We ran PBEsol at r2SCAN's lattice on the (H_i–Sb_Si) defect complex in diamond cubic Si in Fd-3m, #227 (charge 0, C3v symmetry) and found that its length of the H–Si bond at the defect center in a supercell of 64 lattice sites with single-k-point sampling is 1.598 Å.